Simulation summary

compound & space group & case & theory & result \\
\hline
HfCrCSi & No. 160 & at 6 gigapascals & PBE & length of lattice vector a 3.091 angstrom; lattice parameter c 18.66 angstrom; calculated density 8.731 g cm⁻³; mean nearest-neighbour distance 2.188 angstrom \\
Pd3Ag3Sn2 & No. 25 & (001) in-plane biaxial strain of +3% & PBE & length of lattice vector a 4.878 angstrom; b-axis lattice constant 6.105 angstrom; lattice parameter c 4.869 angstrom; calculated density 10.08 g cm⁻³; mean nearest-neighbour distance 2.824 angstrom; distance from tin to the closest atom in its first coordination shell 2.810 angstrom \\